PBEsol ΔSCF on r2SCAN+rVV10 geometries run on (101) surface of α-cristobalite SiO₂ with a single-silanol density of 4.9 nm⁻², C atom (in a molecule with no bond to the surface; bonded to 3 H and N; one of 2 alike) of intact adsorbed SiMe3(NMe2), coverage = 0.61/nm2 (remark: not checked against measurements) finished: shift in carbon 1s binding energy from its value for C bonded to 3 H and one N in N,N-dimethyltrimethylsilylamine vapour = 0.00 eV